Simulation summary

GeSi5N8 (F-43m)
functional: PET-OMAD-S (machine-learned potential)
energy of formation: -1.0 eV/atom

Hg$_{5}$SeTe$_{4}$ (No. 44)
functional: PET-OMat-S (machine-learned potential)
energy of formation: -0.2 eV/atom